| compound | symmetry | case | theory | remark | result |
|---|---|---|---|---|---|
| Mg5ZnO6 | Pmmm | N_O defect (site 3 of 4), 1 in 24 | DD-RSH-CAM | doubtful | computed widest gap near the Fermi level 3.723 eV |
| LiTlSe2 | I-42d | (110)-oriented surface, 8.4 Å film | HSE06 | - | surface energy 0.31 J/m2 |
| SrAu2AgAl2 | P-3m1 | (11-20) surface, 8.8 Å film | r2SCAN | - | mean distance to the nearest neighbour 2.707 Å; distance between the film's outermost nuclei 6.730 Å; shortest distance between two atoms 2.515 Å |
| LaZr2Sn | Cmcm | - | HISS | - | computed band gap 0.00 eV |
| CaCo2Sn2 | I4/mmm | - | PET-OMat-S (machine-learned potential) | without LO-TO splitting | highest zone-center phonon frequency 242 cm-1 |
| PdZn5 | Amm2 | - | MACE-MPA-0 (machine-learned potential) | - | volume 14.7 Å³/atom |
| Mg4Ta3TiN8 | R-3m | neutral N vacancy (next to 3 Mg, 2 Ta and 1 Ti), 32-atom cell, from the pure elements | PBEsol | - | formation energy 3.31 eV |
| Zn2GeSi2O8 | P-1 | v_Si^{×} defect, 26-atom cell, from the pure elements | r2SCAN | - | formation energy 12.72 eV |
| Ag4TeSe5 | I4/m | (110) surface, 18.5 Å film | r2SCAN | - | mean distance to the nearest neighbour 2.715 Å; distance between the film's outermost nuclei 17.23 Å; shortest distance between two atoms 2.617 Å |
| Y3ScO6 | R-3 | Ta substituting for Sc (site 2 of 2), 1 in 4 | r2SCAN | - | lattice constant a 9.469 Å; lattice constant c 10.95 Å; mean distance from the doped site to its 6 nearest neighbours 2.161 Å; change in volume per atom 0.228 % |
| Fe9PtNi2 | P4/mmm | Al_Fe defect (next to 8 Fe), 1 in 18 | SOGGA | - | density of states within about 0.4 eV of the Fermi level 1.294 states/eV per atom; spin polarisation near the Fermi level -7.55 %; largest spin moment on one atom 2.565 μB |
| CeSF | P4/nmm | neutral F vacancy, 24-atom cell, from the pure elements | HSE06 | doubtful: it includes the strain energy of another functional's geometry | formation energy -2.07 eV |